DFT results

## O diffusion along the Σ3(111)[1-10] symmetric tilt GB in bcc Ta
DFT (r2SCAN) results
remark: this method missed its lab check
E_seg relative to the most stable bulk Ta site (negative = bound): -0.59 eV